An O atom (bonded to 2 Ga and 1 Zn; 2.95 Å from the defect) at an O vacancy holding one H (charge +1; as H on metal; the missing O was bonded to 2 Ga and 1 Zn; nearest metals Ga at 1.8 Å, Zn at 2.0 Å, Ga at 2.7 Å, Zn at 3.1 Å and Zn at 3.6 Å) in low-density a-InGaZnO<sub>4</sub> (ρ = 5.24 g/cm³) was studied in LAK on r²SCAN geometries (remark: such values missed their lab check; a learned potential made the glass), where its NQCC C_Q for ¹⁷O equals -4.80 MHz.

Within LAK on r²SCAN geometries, an O atom (bonded to 1 In and 2 Ga; 3.49 Å from the defect) at an O vacancy (charge +2; the missing O was bonded to 1 In and 2 Ga; nearest metals Ga at 2.2 Å, In at 2.6 Å, Ga at 3.0 Å, Zn at 3.4 Å and In at 3.5 Å) in a-In–Ga–Zn–O with cation ratio In:Ga:Zn = 1:3:2 (remark: such values missed their lab check; a learned potential made the glass; includes a lasting rearrangement of the glass) is found to have a NQCC C_Q for ¹⁷O of 5.15 MHz.

Within r2SCAN meta-GGA, an O atom (bonded to 1 In and 3 Zn; 3.35 Å from the defect) at an O vacancy holding one H (charge -1; as H on metal; the missing O was bonded to 1 Ga and 3 Zn; nearest metals Ga at 1.7 Å, Zn at 2.0 Å, Zn at 2.5 Å, Zn at 2.6 Å and Zn at 3.3 Å) in a-In–Ga–Zn–O with cation ratio In:Ga:Zn = 1:1:4 (remark: such values missed their lab check; a learned potential made the glass; it may ionize in a larger cell; metals trap two of the electrons, and in HSE06 such forms are almost never as stable as charge +1; includes a lasting rearrangement of the glass) is found to have a NQCC C_Q for ¹⁷O of 4.33 MHz and an asymmetry η<sub>Q</sub> of the quadrupole coupling tensor of 0.69.

An O atom (bonded to 4 Zn at 1.86 to 2.18 Å) in amorphous In-Ga-Zn oxide (In:Ga:Zn = 1:1:2) (defect-free, quenched sample 6) was studied in HSE06 on r²SCAN geometries (remark: such values missed their lab check; a learned potential made the glass), where its NQCC C_Q for ¹⁷O equals -1.95 MHz.

Within LAK on r²SCAN geometries, an O atom (neighbours Ga at 1.84 Å (which has 3 O), Ga at 1.95 Å (4 O), In at 2.20 Å (6 O); 2.4 Å from the defect) at an O vacancy holding one H (charge +1; as H on metal; the missing O was bonded to 1 In and 2 Ga; nearest metals Ga at 1.8 Å, Ga at 2.2 Å, In at 2.3 Å, In at 3.2 Å and Ga at 3.2 Å) in amorphous In-Ga oxide (In:Ga = 3:1) (remark: such values missed their lab check; a learned potential made the glass) is found to have a NQCC C_Q for ¹⁷O of 3.80 MHz and an asymmetry η<sub>Q</sub> of the quadrupole coupling tensor of 0.61.

Within LAK on r²SCAN geometries, an O atom (bonded to 4 In at 2.15 to 2.19 Å) in amorphous In-Ga-Zn oxide (In:Ga:Zn = 10:1:1) (defect-free, quenched sample 2) (remark: such values missed their lab check; a learned potential made the glass) is found to have a NQCC C_Q for ¹⁷O of -1.56 MHz.

An O atom (bonded to 1 In, 2 Ga and 1 Zn at 1.89 to 2.43 Å) in a-In–Ga–Zn–O with cation ratio In:Ga:Zn = 1:4:1 (pristine, quenched model 2) was studied in HSE06 on r²SCAN geometries (remark: such values missed their lab check; a learned potential made the glass), where its NQCC C_Q for ¹⁷O equals 5.27 MHz.

An O atom (bonded to 2 In, 1 Ga and 1 Zn at 1.88 to 2.19 Å) in a-In–Ga–Zn–O with cation ratio In:Ga:Zn = 3:1:2 (pristine, quenched model 7) was studied in r²SCAN with semicore states (remark: such values missed their lab check; a learned potential made the glass), where its NQCC C_Q for ¹⁷O equals 2.39 MHz.

An O atom (bonded to 1 Ga and 2 Zn at 1.84 to 2.03 Å) in amorphous Ga-Zn-O with Ga:Zn = 1:1 (pristine, quenched model 1) was studied in HSE06 on r²SCAN geometries (remark: such values missed their lab check; a learned potential made the glass), where its NQCC C_Q for ¹⁷O equals 3.87 MHz.

An O atom (bonded to 3 In and 1 Zn; 3.26 Å from the defect) at interstitial H (charge -1; as a hydroxyl; nearest metals Zn at 2.1 Å, Zn at 2.3 Å, Ga at 2.3 Å, In at 2.7 Å and In at 3.0 Å) in a-In–Ga–Zn–O with cation ratio In:Ga:Zn = 2:1:1 was studied in HSE06 on r²SCAN geometries (remark: such values missed their lab check; a learned potential made the glass; it may ionize in a larger cell; metals trap two of the electrons, and in HSE06 such forms are almost never as stable as charge +1), where its NQCC C_Q for ¹⁷O equals 3.85 MHz.

An O atom (bonded to 3 Ga; 3.51 Å from the defect) at an O vacancy holding one H (charge -1; as H on metal; the missing O was bonded to 4 Ga; nearest metals Ga at 1.2 Å, Ga at 1.5 Å, Ga at 3.2 Å, Ga at 3.4 Å and Ga at 3.4 Å) in amorphous Ga2O3 was studied in HSE06 on r²SCAN geometries (remark: such values missed their lab check; a learned potential made the glass; metals trap two of the electrons, and in HSE06 such forms are almost never as stable as charge +1), where its NQCC C_Q for ¹⁷O equals 4.32 MHz.

An O atom (bonded to 1 In and 2 Ga at 1.86 to 2.14 Å) in amorphous In-Ga-O with In:Ga = 1:1 (pristine, quenched model 1) was studied in r²SCAN with semicore states (remark: such values missed their lab check; a learned potential made the glass), where its NQCC C_Q for ¹⁷O equals 4.46 MHz.

Within r2SCAN meta-GGA, an O atom (bonded to 1 In, 1 Ga and 2 Zn; 3.24 Å from the defect) at interstitial H (charge -1; as a hydroxyl; nearest metals Zn at 2.3 Å, Ga at 2.5 Å, Ga at 2.5 Å, Zn at 2.6 Å and Zn at 2.8 Å) in a-In–Ga–Zn–O with cation ratio In:Ga:Zn = 2:1:2 (remark: such values missed their lab check; a learned potential made the glass; metals trap two of the electrons, and in HSE06 such forms are almost never as stable as charge +1) is found to have a NQCC C_Q for ¹⁷O of 1.47 MHz and an asymmetry η<sub>Q</sub> of the quadrupole coupling tensor of 0.71.

An O atom (bonded to 1 In, 1 Ga and 1 Zn; 3.62 Å from the defect) at interstitial H (charge -1; as H on metal; nearest metals Ga at 1.6 Å, Ga at 2.3 Å, Zn at 2.6 Å, Zn at 3.1 Å and Zn at 3.3 Å) in a-In–Ga–Zn–O with cation ratio In:Ga:Zn = 1:3:6 was studied in LAK on r²SCAN geometries (remark: such values missed their lab check; a learned potential made the glass; usually not the lowest form at this charge), where its NQCC C_Q for ¹⁷O equals 4.87 MHz.